formula  space group  system  theory  formation energy from the elements [eV atom⁻¹]
Eu2Co(SO4)2(TeO3)2  P-1  -  r²SCAN  -1.9
NaUBr4  C2/m  -  r²SCAN+rVV10  -1.7
Zn0.75Mg0.25O  P6_3mc  disordered solid solution  r²SCAN  -1.9
BaSr2Zn2Si2  R-3m  -  r²SCAN+rVV10  -0.4
Zr4AlC3  P63/mmc  -  r²SCAN  -0.9
C11H16Ag4I4N4  P2/c  -  r²SCAN+rVV10  -0.1
HfNb2C2  Immm  -  r²SCAN  -0.7
Ta0.25Hf0.75Al3  I4/mmm  disordered solid solution  r²SCAN  -0.4